Calculated properties

PBE+D3(BJ) gives WNbS3Te (space group P-6m2) (-0.8% uniaxial strain along [11-20]) a calculated band gap of 0.0 eV.